First-principles data

* Fe<sub>2</sub>Pd<sub>3</sub>Zn (P4/mmm, No. 123): PBEsol+SOC density of states within about 0.4 eV of the Fermi level 0.664 states/eV per atom, largest spin moment on one atom 2.995 μB, largest orbital moment on one atom, in size 0.076 μB
* NiPd (R-3m, No. 166): optB88-vdW density of states within about 0.4 eV of the Fermi level 1.496 states/eV per atom, spin polarisation near the Fermi level -62.43 %, largest spin moment on one atom 0.819 μB